DFT results

- Ti diffusion along the Σ5(210)[001] symmetric tilt GB in bcc W: RPBE (remark: the same calculation in r2SCAN missed its lab check) vacancy-mediated migration barrier of substitutional Ti on W sites along [12̄0], as an Ti–vacancy pair 3.49 eV, Ti interstitial/interstitialcy migration energy, [001] direction 0.74 eV